Simulation summary

Q: What does HSE06 give for the carbon-nitrogen pair (C<sub>O</sub>–N<sub>O</sub>) in monoclinic ZrO<sub>2</sub> (charge 0, spin 1/2, on the O site with 4 Zr at a mean 2.21 Å and the O site with 3 Zr at a mean 2.09 Å, about C1 symmetry, nucleus: Zr with 5 O at 2.03 to 2.46 Å, 1 C at 2.13 Å and 1 N at 2.15 Å, 2.15 Å from the atom with the most spin) (remark: this charge is never the stable one; the isotropic part is numerically unsure by about 3 MHz; the isotropic part lacks core polarization)?
A: The principal ⁹¹Zr hyperfine value (smallest in size) is 8.95 MHz, the principal ⁹¹Zr hyperfine value (middle in size) is 10.3 MHz and the principal ⁹¹Zr hyperfine value (largest in size) is 11.4 MHz.